tetragonal ZnS (space group P4_2/mnm, No. 136) (wavelength: 193) was studied in HSE06 with independent particles, at long wavelengths, where its long-wave refractive index by independent particles on HSE06's bands equals 2.18 and its long-wave birefringence by independent particles on HSE06's bands equals 0.009. In the lab, ZnS (wurtzite, P63mc) shows a size of the birefringence of 0.02. In the lab, ZnS (zincblende, F-43m) shows a refractive index of 2.36 (single crystal, n0).

tetragonal Ba2Ca2Zn3As3F5 (space group P4/nmm, No. 129) (wavelength: 193) was studied in HSE06 with independent particles, at long wavelengths, where its long-wave refractive index by independent particles on HSE06's bands equals 2.50 and its long-wave birefringence by independent particles on HSE06's bands equals 0.184.

Within HSE06 with independent particles, at long wavelengths, rhombohedral BiCrO3 (space group R3c, No. 161) (wavelength: 193) is found to have a long-wave refractive index by independent particles on HSE06's bands of 2.39 and a long-wave birefringence by independent particles on HSE06's bands of 0.043.

orthorhombic CaLaFeO4 (space group Cmc2_1, No. 36) (wavelength: 193) was studied in HSE06 with independent particles, at long wavelengths, where its long-wave refractive index by independent particles on HSE06's bands equals 2.04 and its long-wave birefringence by independent particles on HSE06's bands equals 0.023.

orthorhombic PbHfS3 (space group Cmcm, No. 63) (wavelength: 589) was studied in HSE06 with independent particles, at long wavelengths, where its long-wave refractive index by independent particles on HSE06's bands equals 2.92 and its long-wave birefringence by independent particles on HSE06's bands equals 0.094.

Within HSE06 with independent particles, at long wavelengths, O1-NiO2 (wavelength: 589) is found to have a long-wave refractive index by independent particles on HSE06's bands of 2.82 and a long-wave birefringence by independent particles on HSE06's bands of 0.565.

triclinic Mg2AsI6Br (space group P-1, No. 2) (wavelength: 589) was studied in HSE06 with independent particles, at long wavelengths, where its long-wave refractive index by independent particles on HSE06's bands equals 2.19 and its long-wave birefringence by independent particles on HSE06's bands equals 0.142.

orthorhombic MoO3 (space group Pmc2_1, No. 26) (wavelength: 193) was studied in HSE06 with independent particles, at long wavelengths, where its long-wave refractive index by independent particles on HSE06's bands equals 2.27 and its long-wave birefringence by independent particles on HSE06's bands equals 0.219. Experiment gives MoO3 (Pnma) a refractive index of 2.3.

Within HSE06 with independent particles, at long wavelengths, rhombohedral Pb2FeOsO6 (space group R3, No. 146) (wavelength: 193) is found to have a long-wave refractive index by independent particles on HSE06's bands of 2.61 and a long-wave birefringence by independent particles on HSE06's bands of 0.058.

Within HSE06 with independent particles, at long wavelengths, CsF3 (space group R-3m) (wavelength: 193) is found to have a long-wave refractive index by independent particles on HSE06's bands of 1.79 and a long-wave birefringence by independent particles on HSE06's bands of 0.951.

Within HSE06 with independent particles, at long wavelengths, trigonal LiSnMoF6 (space group P-31c, No. 163) (wavelength: 193) is found to have a long-wave refractive index by independent particles on HSE06's bands of 1.66 and a long-wave birefringence by independent particles on HSE06's bands of 0.003.

Within HSE06 with independent particles, at long wavelengths, trigonal Pb4CuSe4Cl (space group P3m1, No. 156) (wavelength: 248) is found to have a long-wave refractive index by independent particles on HSE06's bands of 3.44 and a long-wave birefringence by independent particles on HSE06's bands of 0.113.